[r²SCAN+rVV10] tetragonal CdRbAs [#129], elements: metals: formation energy of the most stable exchange antisite pair = 3.31 eV
[r²SCAN] tetragonal SnGa3Ag4Sc8 [#123], neutral vacancy on the Ga sublattice: M_tot(with vacancy) − M_tot(pristine) = 0.00 μB